DFT results

CH4O2Se [P-1] / revPBE+D3 / ΔE_f: -0.42 eV per atom
gallium antimonate (GaSbO4) [#109] / r2SCAN meta-GGA / high-frequency dielectric constant ε_∞ (r2SCAN): 4.06
MgHfBi [P4/nmm] / DFT (PBE) / calculated E_gap: 0.00 eV
Ba2 Co1 O6 Sb1 [#15] / PBE+U / D_calc: 6.65 g/cc
CuAu-I ordered In0.5Ga0.5As [#115] / r²SCAN+rVV10 / ΔE_f: -0.38 eV per atom
Be2 P2 Sr1 [#164] / r2SCAN meta-GGA / volume per atom: 17.4 Å^3/atom
Co1 In4 Sr1 Zn1 [#123] / r2SCAN meta-GGA / ΔE_f: -0.13 eV per atom
As1 Cu2 Rb1 [#141] / HSE06 hybrid DFT / calculated E_gap: 1.84 eV